DFT results

gaseous P(O)H, name: hydridooxophosphorus by ωB97M-V//ωB97X-D3(BJ) → proportion of P 3p character in the extra electron's orbital in the optimised anion structure 69 %, proportion of O 2p character in the extra electron's orbital in the optimised anion structure 26 %, share of the attached electron's orbital in the relaxed anion not accounted for by the isolated atoms' occupied shells 6 %, rms radius of the anion orbital holding the extra electron after geometry relaxation 1.8 Å
gaseous PEt, name: ethylphosphorus by ωB97M-V//ωB97X-D3(BJ) → proportion of P 3p character in the extra electron's orbital in the optimised anion structure 92 %, rms radius of the anion orbital holding the extra electron after geometry relaxation 1.9 Å
gaseous PBr2, name: phosphorus dibromide by ωB97M-V//ωB97X-D3(BJ) → proportion of P 3p character in the extra electron's orbital in the optimised anion structure 82 %, proportion of Br 4p character in the extra electron's orbital in the optimised anion structure 16 %, rms radius of the anion orbital holding the extra electron after geometry relaxation 1.8 Å
gaseous P(NMe2)2, name: bis(dimethylamido)phosphorus by ωB97M-V//ωB97X-D3(BJ) → proportion of P 3p character in the extra electron's orbital in the optimised anion structure 92 %, rms radius of the anion orbital holding the extra electron after geometry relaxation 1.8 Å
gaseous P(NH2), name: amidophosphorus by ωB97M-V//ωB97X-D3(BJ) → proportion of P 3p character in the extra electron's orbital in the optimised anion structure 95 %, rms radius of the anion orbital holding the extra electron after geometry relaxation 1.8 Å
gaseous Cr(PF3)3, name: tris(trifluorophosphine)chromium by ωB97M-V//ωB97X-D3(BJ) (remark: a ground state's spin is unsure) → proportion of P 3p character in the extra electron's orbital in the optimised anion structure 56 %, proportion of F 2p character in the extra electron's orbital in the optimised anion structure 10 %, share of the attached electron's orbital in the relaxed anion not accounted for by the isolated atoms' occupied shells 29 %, rms radius of the anion orbital holding the extra electron after geometry relaxation 2.3 Å
gaseous PH2Cl, name: chlorophosphine by ωB97M-V//ωB97X-D3(BJ) → proportion of P 3p character in the extra electron's orbital in the optimised anion structure 69 %, proportion of Cl 3p character in the extra electron's orbital in the optimised anion structure 27 %, rms radius of the anion orbital holding the extra electron after geometry relaxation 2.1 Å
gaseous PCl, name: phosphorus monochloride by ωB97M-V//ωB97X-D3(BJ) → proportion of P 3p character in the extra electron's orbital in the optimised anion structure 91 %, proportion of Cl 3p character in the extra electron's orbital in the optimised anion structure 7 %, rms radius of the anion orbital holding the extra electron after geometry relaxation 1.7 Å
gaseous P(NMe2), name: (dimethylamido)phosphorus by ωB97M-V//ωB97X-D3(BJ) → proportion of P 3p character in the extra electron's orbital in the optimised anion structure 94 %, rms radius of the anion orbital holding the extra electron after geometry relaxation 1.8 Å